Simulation summary

Q: What does PBEsol give for ZnCd2MgO4 (space group Cm, No. 8) (ε = -2.25% along [100], all other strain components zero)?
A: The energy relative to the unstrained structure is 3.975 meV per atom and the uniaxial stress (tension positive) is -3.870 GPa.

Q: What does PBEsol give for Ca3BN2Br3 (space group R32) (+3% biaxial strain in the (0001) plane, other dimensions held)?
A: The energy relative to the unstrained structure is 6.744 meV per atom and the mean in-plane stress σ∥ (positive = tensile) is 1.471 GPa.

Task: estimate the PBEsol result for ordered PbS0.2Se0.8 (space group I4/mmm, No. 139) (-0.75% isotropic strain within the (110) plane).
Answer: energy relative to the unstrained structure 1.584 meV per atom and mean in-plane stress σ∥ (positive = tensile) -1.189 GPa

Q: What does CHGNet 0.3.0+D3(BJ) (machine-learned potential) give for VTiHf2O8 (space group Cm, No. 8) (under uniaxial strain of -2.25% in the [001] direction)?
A: The energy relative to the unstrained structure is 2.751 meV per atom and the uniaxial stress (tension positive) is -2.934 GPa.

Task: estimate the PET-OMat-S (machine-learned potential) result for Cr2F5 (space group C2/c, No. 15) (under uniaxial strain of -2.25% in the [010] direction).
Answer: energy relative to the unstrained structure 2.847 meV per atom and uniaxial stress (tension positive) -2.942 GPa

Task: estimate the revPBE+D3(BJ)-ATM result for B1 LaSb (+1% isotropic strain within the (001) plane).
Answer: energy relative to the unstrained structure 3.207 meV per atom and mean in-plane stress σ∥ (positive = tensile) 1.484 GPa

Q: What does MACE-MPA-0 (machine-learned potential) give for GeSiCSn (space group Pmn21, No. 31) (under uniaxial strain of -1% in the [001] direction)?
A: The energy relative to the unstrained structure is 0.408 meV per atom and the uniaxial stress (tension positive) is -0.685 GPa.

Task: estimate the PET-OMat-S (machine-learned potential) result for a sheet of HfSnSeS3 (-1.6% uniaxial strain in its plane, at right angles to a shortest lattice vector).
Answer: energy relative to the unstrained structure 1.757 meV per atom and 2D uniaxial stress σ (positive in tension) -0.894 N/m

Q: What does Stillinger-Weber (force field) give for Hg4S2TeSe (space group P-4m2, No. 115) (under biaxial strain of +3.6% in the (110) plane, other dimensions fixed)?
A: The energy relative to the unstrained structure is 25.59 meV per atom and the mean in-plane stress σ∥ (positive = tensile) is 3.845 GPa.

Q: What does PET-MAD-S 1.6 (machine-learned potential) give for ordered Mg0.75Zn0.25O (space group Pmmm, No. 47) (under uniaxial strain of -1% in the [100] direction)?
A: The energy relative to the unstrained structure is 0.906 meV per atom and the uniaxial stress (tension positive) is -3.100 GPa.

Q: What does CHGNet 0.3.0 (machine-learned potential) give for PtRb2S2 (space group Immm, No. 71) (ε = -3.6% along [100], all other strain components zero)?
A: The energy relative to the unstrained structure is 7.432 meV per atom and the uniaxial stress (tension positive) is -2.239 GPa.

Q: What does PBEsol give for TiSnBa2O6 (space group P4mm, No. 99) ([001]–[100] shear strain: +1.5%)?
A: The energy relative to the unstrained structure is 0.947 meV per atom and the τ is 1.495 GPa.

Q: What does SevenNet-l3i5+D3(BJ) (machine-learned potential) give for AlGaB2N4 (space group Amm2, No. 38) (under uniaxial strain of +1% in the [100] direction)?
A: The energy relative to the unstrained structure is 1.166 meV per atom and the uniaxial stress (tension positive) is 4.458 GPa.

Task: estimate the LDA result for GaBPSb (space group P3m1, No. 156) (-1.6% isotropic strain within the (10-10) plane).
Answer: energy relative to the unstrained structure 7.370 meV per atom and mean in-plane stress σ∥ (positive = tensile) -4.034 GPa

Q: What does CHGNet 0.3.0 (machine-learned potential) give for AlInCu (space group Amm2, No. 38) (under uniaxial strain of +1% in the [100] direction) (remark: doubtful: it relaxed to a cell whose proportions differ from the given one's by over 8%)?
A: The energy relative to the unstrained structure is 0.144 meV per atom and the uniaxial stress (tension positive) is 0.260 GPa.

Task: estimate the SevenNet-0 (machine-learned potential) result for InGaAl2O6 (space group R3) (+0.75% biaxial strain in the (0001) plane).
Answer: energy relative to the unstrained structure 1.496 meV per atom and mean in-plane stress σ∥ (positive = tensile) 3.100 GPa

Task: estimate the PET-OMAD-S (machine-learned potential) result for ordered PbGe0.5Si2.5 (space group Cm, No. 8) (under uniaxial strain of -2% in the [010] direction).
Answer: energy relative to the unstrained structure 2.250 meV per atom and uniaxial stress (tension positive) -1.535 GPa

Q: What does PBEsol give for B2 LuIr (space group Pm-3m) (+1% biaxial strain in the (001) plane)?
A: The energy relative to the unstrained structure is 2.649 meV per atom and the mean in-plane stress σ∥ (positive = tensile) is 2.499 GPa.

Q: What does PBE give for ordered RuGe0.75Si0.25 (space group R3, No. 146) (+2% isotropic strain within the (11-20) plane)?
A: The energy relative to the unstrained structure is 11.15 meV per atom and the mean in-plane stress σ∥ (positive = tensile) is 6.380 GPa.

Q: What does PBEsol give for NiPtW2 (space group Pmmm, No. 47) (+1.5% isotropic strain within the (001) plane) (remark: doubtful)?
A: The energy relative to the unstrained structure is 12.10 meV per atom.

Task: estimate the PET-OMAD-S (machine-learned potential) result for alpha-NaOH (under uniaxial strain of -0.5% in the [100] direction) (remark: doubtful: it relaxed to a cell whose proportions differ from the given one's by over 8%).
Answer: energy relative to the unstrained structure -0.008 meV per atom and uniaxial stress (tension positive) -0.329 GPa

Q: What does PBEsol give for NbP (space group I41md, No. 109) (-1% isotropic strain within the (001) plane)?
A: The energy relative to the unstrained structure is 3.646 meV per atom and the mean in-plane stress σ∥ (positive = tensile) is -3.822 GPa.

Task: estimate the r2SCAN result for famatinite Cu3SbS4 (space group I-42m) (-0.75% biaxial strain in the (001) plane).
Answer: energy relative to the unstrained structure 0.602 meV per atom and mean in-plane stress σ∥ (positive = tensile) -0.670 GPa

Q: What does PET-OMat-S+D3(BJ) (machine-learned potential) give for GeSi3O8 (space group C2) (+1% biaxial strain in the (100) plane)?
A: The energy relative to the unstrained structure is 0.408 meV per atom and the mean in-plane stress σ∥ (positive = tensile) is 0.448 GPa.

Q: What does PET-OMat-S (machine-learned potential) give for Ti3Te4 (space group C2/m, No. 12) (under biaxial strain of +1% in the (001) plane, other dimensions fixed)?
A: The energy relative to the unstrained structure is 1.674 meV per atom and the mean in-plane stress σ∥ (positive = tensile) is 1.063 GPa.

Task: estimate the PET-OMat-S (machine-learned potential) result for CoRu6Mo3 (space group P3m1, No. 156) (under biaxial strain of -2.25% in the (0001) plane, other dimensions fixed).
Answer: energy relative to the unstrained structure 28.49 meV per atom and mean in-plane stress σ∥ (positive = tensile) -15.38 GPa

Q: What does AM05 give for ordered Hf0.5Zr0.5O2 (space group P-4m2, No. 115) ([110]–[001] shear strain: +3.38%)?
A: The energy relative to the unstrained structure is 0.961 meV per atom and the τ is 0.803 GPa.

Task: estimate the rigid-ion Morse (force field) result for Ti2CaBaO6 (space group P4/mmm, No. 123) ([110]–[001] shear strain: +4.5%).
Answer: energy relative to the unstrained structure 9.140 meV per atom and τ 5.378 GPa

Q: What does PBE give for Mg4NaRb3F12 (space group Im-3m, No. 229) (+2.25% isotropic strain within the (111) plane)?
A: The energy relative to the unstrained structure is 5.414 meV per atom and the mean in-plane stress σ∥ (positive = tensile) is 2.888 GPa.

Q: What does PET-OMat-S+D3(BJ) (machine-learned potential) give for Al3Y2Sc3N8 (space group Cm, No. 8) (-0.8% isotropic strain within the (010) plane)?
A: The energy relative to the unstrained structure is 1.517 meV per atom and the mean in-plane stress σ∥ (positive = tensile) is -2.781 GPa.

Task: estimate the PET-OMat-S (machine-learned potential) result for NbNaO3 (space group R3m, No. 160) (+2.4% isotropic strain within the (11-20) plane).
Answer: energy relative to the unstrained structure 8.744 meV per atom and mean in-plane stress σ∥ (positive = tensile) 4.251 GPa

Task: estimate the EAM (force field) result for Ti3Al (space group P63/mmc) (+0.5% uniaxial strain along [0001]).
Answer: energy relative to the unstrained structure 0.246 meV per atom and uniaxial stress (tension positive) 0.915 GPa